spinel CoCr2O4 (Fd-3m)
functional: HSE
remark: of the electrons alone, at long wavelengths
index of refraction (n): 2.17
birefringence Δn: 0.000

α-CsCl (Pm-3m)
functional: r²SCAN0
remark: of the electrons alone, at long wavelengths
index of refraction (n): 1.62
birefringence Δn: 0.000
experimental value: refractive index 1.6418 (cubic, at 589 nm, 298 K)

Sr(NO3)2 (Pa-3), on the r2SCAN structure
functional: r²SCAN with independent particles and HSE06's gap, at long wavelengths
index of refraction (n): 1.64
birefringence Δn: 0.000
experimental value: refractive index 1.567 (at 589.3 nm, 293 K)

phenakite-type Li2MoO4
functional: B3LYP
remark: of the electrons alone, at long wavelengths
index of refraction (n): 1.63
birefringence Δn: 0.00735